First-principles data

orthorhombic ZrSi3O8 (space group Cmmm); r²SCAN+rVV10; elastic Debye temperature θD: 940.9 K